Computed values

Within r2SCAN, rhombohedral MoV3O6 [R32] is found to have a formation energy per atom of -2.4 eV atom⁻¹. Ni5Al2 [Cccm] was studied in r2SCAN, where its formation energy per atom equals -0.4 eV atom⁻¹.